| Formula | Case | Theory | Remark | Increase in s-electron count within the atomic sphere relative to the same atom without the defect |
|---|---|---|---|---|
| amorphous InGaZnO4 with a low mass density of 4.75 g cm⁻³ | In atom (with a share of the trapped electrons; neighbours O at 2.15, 2.19 and 2.33 Å; nearest metal In at 2.87 Å; 2.96 Å from the defect) at an O vacancy holding one H (charge -1; as H on metal; the missing O was bonded to 2 In, 1 Ga and 1 Zn; nearest metals Ga at 1.7 Å, Zn at 2.6 Å, In at 2.6 Å, In at 3.0 Å and Zn at 3.4 Å) | DFT (r2SCAN) | a learned potential made the glass; it may ionize in a larger cell; metals trap two of the electrons, and in HSE06 such forms are almost never as stable as charge +1; includes a lasting rearrangement of the glass | 0.29 |